Calculated properties

Task: estimate the r2SCAN+rVV10 result for La₄YP₅ (I4/m, No. 87).
Answer: zz component of the La electric-field-gradient tensor in its principal axis system 2.05 ×10²¹ V/m², asymmetry parameter η of the La EFG tensor 0.14, unsigned quadrupole coupling constant (QCC) of La 10.2 MHz, highest ν_NQR(La) 2.19 MHz, zz component of the Y electric-field-gradient tensor in its principal axis system 2.86 ×10²¹ V/m² and asymmetry parameter η of the Y EFG tensor 0.00

Task: estimate the r2SCAN shifted to the HSE06 gap result for CaGeSe₂ (P4/mmm, No. 123).
Answer: real part of the refractive index at 589 nm with the electric field perpendicular to c 4.95 and refractive index n_c at 589 nm 5.73